When the surface reaction CH3N_ads → CH3_ads + N_ads on single-crystal Mo(321) is calculated with r2SCAN+rVV10//rev-vdW-DF2 (remark: not checked against measurements), the energy change of the surface reaction, each species adsorbed on its own is -0.83 eV.
We ran optB88-vdW//rev-vdW-DF2 on the surface reaction NH3_ads → NH2_ads + H_ads on single-crystal Ru(10-11) (remark: not checked against measurements) and found that its energy change of the surface reaction, each species adsorbed on its own is -0.41 eV.